[r2SCAN+rVV10] cluster of 4 antimony atoms on a silanized, (101)-oriented α-cristobalite SiO₂ substrate with 2.4 trimethylsilyloxy and 2.4 OH groups per square nanometre, most favorable lying-down configuration (remark: the flat form isn't level): minimum Sb–Sb distance within the cluster = 2.77 Å, minimum distance to surface H atoms = 3.20 Å, Q_Bader of the cluster = 0.07 e, net Hirshfeld spin moment of the cluster = 0.0 Bohr magnetons, metal–support adhesion energy of the whole cluster, with the free cluster held in its adsorbed shape (positive if bound) = 0.42 eV
[r2SCAN+rVV10] a 4-atom Sb cluster on monolayer 1T-PtSe2, lowest flat-lying form: minimum Sb–Sb distance within the cluster = 2.76 Å, minimum distance to surface Se atoms = 2.96 Å, Q_Bader of the cluster = 0.32 e, net Hirshfeld spin moment of the cluster = 0.0 Bohr magnetons, metal–support adhesion energy of the whole cluster, with the free cluster held in its adsorbed shape (positive if bound) = 0.96 eV
[r2SCAN+rVV10] Sb_2 cluster adsorbed on Ir(111), most favorable lying-down configuration: minimum Sb–Sb distance within the cluster = 3.53 Å, minimum distance to surface Ir atoms = 2.59 Å, Q_Bader of the cluster = 1.13 e, net Hirshfeld spin moment of the cluster = 0.0 Bohr magnetons, metal–support adhesion energy of the whole cluster, with the free cluster held in its adsorbed shape (positive if bound) = 8.66 eV